Calculated properties

compound & symmetry & case & functional & vacuum work function [eV] \\
\hline
Nb3Ag2 & I4/mmm & (110) face, slab thickness = 4.7 Å & WC & 4.26 \\
Ru2Si & - & (010)-oriented slab, ~8 Å thick, outermost Ru replaced by Pd & DFT-HSE06 & 4.63 \\
MoRh4 & I4/m & (110) face, slab thickness = 12.8 Å & optB86b-vdW & 4.77 \\
Ti2PdZn & I4/mmm & (100) face, slab thickness = 7.7 Å & DFT-r2SCAN & 3.92 \\